Calculated properties

pair of neutral Mn and Cs atoms in vacuum, lowest state found, impact parameter b = 0, vs. Ecm by scalar-relativistic LDA (remark: not checked against measurements) -> r_min at 1 eV 2.147 Å, r_min at 3 eV 1.913 Å, r_min at 10 eV 1.636 Å, r_min at 30 eV 1.388 Å, r_min at 100 eV 1.102 Å, r_min at 300 eV 0.864 Å
pair of neutral Li and Cl atoms in vacuum, lowest state found, impact parameter b = 0, vs. Ecm by scalar-relativistic LDA (remark: not checked against measurements) -> r_min at 1000 eV 0.2294 Å, r_min at 3000 eV 0.1199 Å
an isolated pair of neutral N and Cd atoms, lowest electronic state found, head-on collision, by centre-of-mass energy by scalar-relativistic Hartree-Fock (remark: not checked against measurements) -> r_min at 1000 eV 0.4409 Å, r_min at 3000 eV 0.2835 Å
an isolated pair of neutral Fe and Rb atoms, lowest electronic state found, head-on collision, by centre-of-mass energy by scalar-relativistic LDA (remark: not checked against measurements) -> r_min at 1 eV 1.876 Å, r_min at 3 eV 1.715 Å, r_min at 10 eV 1.488 Å, r_min at 30 eV 1.268 Å, r_min at 100 eV 1.014 Å, r_min at 300 eV 0.799 Å
an isolated pair of neutral Y and Mo atoms, lowest electronic state found, head-on collision, by centre-of-mass energy by scalar-relativistic MP2 (remark: not checked against measurements) -> r_min at 30 eV 1.376 Å, r_min at 100 eV 1.136 Å, r_min at 300 eV 0.907 Å, r_min at 1000 eV 0.656 Å, r_min at 3000 eV 0.4683 Å
pair of neutral Ba and Os atoms in vacuum, lowest state found, impact parameter b = 0, vs. Ecm by scalar-relativistic LDA (remark: not checked against measurements) -> r_min at 300 eV 1.012 Å, r_min at 1000 eV 0.764 Å, r_min at 3000 eV 0.564 Å
pair of neutral Nb and Tc atoms in vacuum, lowest state found, impact parameter b = 0, vs. Ecm by scalar-relativistic Hartree-Fock (remark: not checked against measurements) -> r_min at 3 eV 1.818 Å, r_min at 10 eV 1.561 Å, r_min at 30 eV 1.348 Å, r_min at 100 eV 1.117 Å, r_min at 300 eV 0.905 Å, r_min at 1000 eV 0.672 Å
pair of neutral C and Fe atoms in vacuum, lowest state found, impact parameter b = 0, vs. Ecm by scalar-relativistic r2SCAN (remark: not checked against measurements) -> r_min at 1000 eV 0.3349 Å, r_min at 3000 eV 0.2075 Å
pair of neutral K and Kr atoms in vacuum, lowest state found, impact parameter b = 0, vs. Ecm by scalar-relativistic ωB97M-V (remark: not checked against measurements) -> r_min at 1 eV 2.523 Å, r_min at 3 eV 2.196 Å, r_min at 10 eV 1.828 Å, r_min at 30 eV 1.474 Å, r_min at 100 eV 1.093 Å, r_min at 300 eV 0.805 Å
pair of neutral Be and Se atoms in vacuum, lowest state found, impact parameter b = 0, vs. Ecm by scalar-relativistic MP2 (remark: not checked against measurements) -> r_min at 1 eV 1.427 Å, r_min at 3 eV 1.359 Å, r_min at 10 eV 1.210 Å, r_min at 30 eV 0.993 Å, r_min at 100 eV 0.715 Å, r_min at 300 eV 0.511 Å
pair of neutral S and Te atoms in vacuum, lowest state found, impact parameter b = 0, vs. Ecm by scalar-relativistic MP2 (remark: not checked against measurements) -> r_min at 1000 eV 0.581 Å
pair of neutral He and Ga atoms in vacuum, lowest state found, impact parameter b = 0, vs. Ecm by scalar-relativistic LDA (remark: not checked against measurements) -> r_min at 1 eV 1.627 Å, r_min at 3 eV 1.339 Å, r_min at 10 eV 1.047 Å, r_min at 30 eV 0.810 Å, r_min at 100 eV 0.566 Å, r_min at 300 eV 0.3747 Å
pair of neutral H and Xe atoms in vacuum, lowest state found, impact parameter b = 0, vs. Ecm by scalar-relativistic CCSD(T) (remark: not checked against measurements) -> r_min at 1 eV 1.835 Å, r_min at 3 eV 1.464 Å, r_min at 10 eV 1.110 Å, r_min at 30 eV 0.836 Å, r_min at 100 eV 0.567 Å, r_min at 300 eV 0.3681 Å
pair of neutral As and Ir atoms in vacuum, lowest state found, impact parameter b = 0, vs. Ecm by scalar-relativistic PBE0 (remark: not checked against measurements; lacks spin-orbit coupling, which matters here) -> r_min at 1 eV 1.712 Å, r_min at 3 eV 1.662 Å, r_min at 10 eV 1.544 Å, r_min at 30 eV 1.374 Å, r_min at 100 eV 1.142 Å, r_min at 300 eV 0.911 Å
an isolated pair of neutral F and Y atoms, lowest electronic state found, head-on collision, by centre-of-mass energy by scalar-relativistic r2SCAN (remark: not checked against measurements) -> r_min at 1000 eV 0.4467 Å, r_min at 3000 eV 0.2917 Å
pair of neutral Mg and Se atoms in vacuum, lowest state found, impact parameter b = 0, vs. Ecm by scalar-relativistic r2SCAN (remark: not checked against measurements) -> r_min at 1000 eV 0.4677 Å, r_min at 3000 eV 0.3087 Å